Simulation summary

W₃S₄Se₂ (Cm), 2D sheet, 1 layer by HSE06@PBE (remark: doubtful) -> ionization potential 5.40 eV
(100)-oriented β-gallium oxide surface, 17.9 Å film by HSE06@PBE -> ionization potential 8.33 eV
(110)-oriented cubic indium nitride surface, 10.7 Å film by PBE+D4 -> ionization potential 5.21 eV
(110)-oriented rock-salt barium selenide surface (Fm3̄m), 13.9 Å film by DFT-PBEsol -> ionization potential 3.91 eV [observed: BaSe (cubic, Fm-3m): ionisation energy 4.7 eV (298 K, photoelectric threshold)]
rock-salt SnTe (Fm-3m), (001) surface, 6.3 Å film by LDA+SOC -> ionization potential 4.04 eV
(112̄0)-oriented Cd₂SSe surface (R3m), 8.6 Å film by DFT-PBE -> ionization potential 5.87 eV
Te, (10-11) film, about 10 Å thick, with Se for the outermost Te by DFT-PBE -> ionization potential 4.95 eV
GaBP2 (P3m1), (11-20) surface, 7.0 Å film by DFT-PBEsol -> ionization potential 5.18 eV